First-principles data

At the HISS level, Al occupying a lattice site of Si with additional H near the interface between a film of SiO₂ and its Si(001) substrate (depth in Si = 3.6 Å, relative to interface 1) (remark: one site in one model; not checked against measurements) shows a reaction energy ΔE for passivation with a reservoir of H₂ molecules (Fermi level in the middle of the silicon band gap, negative when exothermic) of 0.07 eV. According to binary-encounter-Bethe (BEB) theory on G0W0 levels//ωB97X-D3(BJ), gaseous AlH(NMe2)2 (name: bis(dimethylamido)hydridoaluminium) (remark: this method missed its lab check) has a total electron-impact ionization cross section at the peak of 20.7 Å². According to r²SCAN, K impurity in cubic CoSi₂ (space group Fm-3m, cubic) (chemical potentials bounded by the elemental phases or spontaneous vacancy formation, competing compounds not considered) (remark: this method missed its lab check; this route is in doubt) has an equilibrium activation energy for diffusion by the Si vacancy mechanism, relative to its most stable site (Co-rich limit) of 1.25 eV and a Q (V_Si mechanism, equilibrium, Si-rich, from the most stable site) of 2.83 eV. According to PBE0-D3(BJ)/SMD//B3LYP-D4, the breaking of the Si-N bond by H₂PO₄⁻(aq) in SiN_x modeled as the cluster Si(NH₂)F₂-N(SiH₃)₂ (with 3 extra explicit water molecules and 1 M etchant, via an associative route) (remark: this method missed its lab check) has a relative Gibbs energy of the pre-reactive complex (25 °C, separated reactants as zero) of 17.8 kJ mol⁻¹, a Gibbs free energy of the first intermediate (adduct) relative to the separated reactants at 25 °C of -0.9 kJ mol⁻¹, a ΔG‡ of TS2 (2 H transfers) measured from the separated reactants at 25 °C of 2.8 kJ mol⁻¹, a G_rel of intermediate 2 (adduct, 25 °C, reference: reactants at infinite separation) of -27.0 kJ mol⁻¹, a ΔG(TS3, Si–O formation) vs. separated reactants at 25 °C of -5.7 kJ mol⁻¹ and a Gibbs energy of the third reaction intermediate (adduct) minus the summed Gibbs energies of the individual reactants at 25 °C of -26.8 kJ mol⁻¹. At the r²SCAN level, Cu impurity in hexagonal TaN (space group P-62m, hexagonal) (chemical potentials bounded by the elemental phases or spontaneous vacancy formation, competing compounds not considered) (remark: not checked against measurements; may not be converged with the cell's size; this route is in doubt) shows an equilibrium activation energy for diffusion by the interstitial mechanism, relative to its most stable site (Ta-rich limit) of 5.68 eV and an equilibrium activation energy for diffusion by the interstitial mechanism, relative to its most stable site (N-rich limit) of 8.38 eV. According to r²SCAN on PBEsol geometries, randomly distributed substitutional Br on Rh sites in cubic Rh (space group Fm-3m, cubic) (defect-to-lattice-site ratio 5.8:100) has a g(E_F), electronic density of states per atom at the Fermi level of 1.2 states/(eV atom). At the HSE06//r²SCAN+rVV10 level, the removal of one surface atom as SiS(g) on initially bare Si(100), with buckled dimers (p(2×2)), after adsorbing 13.5 S per nm² (1.18 nm² cell) (remark: not checked against measurements; a rebuilt layer, which a real surface needn't reach; an upper bound) shows a ΔE_removal at the most favorable site found, with any ligands drawn from the surface of 4.63 eV. At the rev-vdW-DF2 level, a bilayer of BiTeI (Te-Bi-I from the bottom) on BiTeI (I-Bi-Te from the bottom) sliding from AcB CbA to AcB AcB stacking (stacking listed bottom to top, anions in uppercase) (remark: not checked against measurements) shows an in-plane lattice parameter a constrained to the monolayer value of 4.354 Å. According to r²SCAN+rVV10//rev-vdW-DF2, CH2CHCC adsorbed on Al/Ru-terminated RuAl(110) (remark: the same calculation in rev-vdW-DF2 missed its lab check; the slab's lower magnetic state isn't used) has a formation energy relative to CH₄(g) and H₂(g) of 4.50 eV. At the rev-vdW-DF2//r²SCAN+rVV10 level, a restructured amorphous InGaZnO₄ surface bearing OH groups following uptake of 5.2 HCl per nm² (1.16 nm^2 surface supercell) (remark: a rebuilt layer, which a real surface needn't reach; one patch of a glass that a learned potential made) shows a vacuum level offset between the modified and unmodified surfaces (modified minus unmodified), referenced to the bulk-like region of the slab of 1.09 eV. At the r²SCAN+rVV10 level, acetic acid adsorbed on fluorinated monoclinic ZrO2(001), with 7.5 bridging F per nm² (not dissociated, surface concentration 0.93E14 cm-2) (remark: not checked against measurements) shows an energy of adsorption, negative when adsorption is favorable of -1.58 eV. According to HSE, a Li–Zr defect pair (Liᵢ–Zr_{Si}) in α-quartz SiO₂ (space group P3₂21, trigonal) (M_tot = 0 μ_B at q = +1, M_tot = 1 μ_B at q = 0) has a (1+/0) CTL above the VBM of 6.16 eV and a (1+/0) CTL below the CBM of 1.66 eV. At the RPBE//r²SCAN+rVV10 level, the reaction NH2(surface) + HBr(g) → Br(surface) + NH3(g) on β-phase Si₃N₄(10-10) with 4.5 nm⁻² NH₂ and 4.5 nm⁻² NH, with 4.5 nm⁻² NH₂ exchanged for Br (1.32 nm^2 surface supercell) (remark: not checked against measurements) shows an average ΔE of reaction over the coverage range from zero to the present coverage of -0.01 eV and an average ΔE of reaction over the coverage range from 3.0 per nm² to the present coverage of 0.11 eV. According to r²SCAN, a Si dangling bond (backed by two Si and one Ge, a centre of the Pb family) near the interface of SiO₂ on Si₀.₇₅Ge₀.₂₅(001) pseudomorphic to Si (0.9 Å into the Si0.75Ge0.25 from interface 1, total charge 0, reaction: Si-F + H2O → Si-OH + HF) (remark: one path at one site in one model; not checked against measurements) has an energy of the transition state with respect to a lone neutral passivated site and a free H₂O molecule of 0.86 eV and a relative energy of the final state (zero = neutral passivated site alone + H₂O gas) of -0.09 eV. At the harmonic transition-state theory on rev-vdW-DF2 level, the elementary reaction CH₃NCCH* → CH₃N* + CHC* on the Sc–Si termination of ScSi(010) (indices for a cell with c < a < b) (remark: this method missed its lab check on barriers) shows a log10(k_f/s⁻¹) at 200 °C of -0.9, a log10(k_f/s⁻¹) at 300 °C of 1.6, a log10(k_f/s⁻¹) at 400 °C of 3.3 and a log10 of the site-normalized backward rate constant in s⁻¹ at unit coverages, 300 °C of 7.9. According to r²SCAN, an O atom (bonded to 3 Ga; 2.86 Å from the defect) at an O vacancy holding one H (charge -1; as H on metal; the missing O was bonded to 3 Ga; nearest metals Ga at 1.4 Å, Ga at 1.9 Å, Ga at 2.0 Å, Ga at 3.2 Å and Ga at 3.5 Å) in amorphous In-Ga oxide (In:Ga = 1:5) (remark: not checked against measurements; a learned potential made the glass; metals trap two of the electrons, and in HSE06 such forms are almost never as stable as charge +1; without the cell's charged background, about 0.2 eV higher per unit of positive charge; with the core hole its sign may differ) has an O 1s binding energy shift without final-state effects, relative to the O average in the defect-free film of -0.05 eV and an O 1s BE shift (initial state only, same atom, defective minus pristine) of -0.12 eV.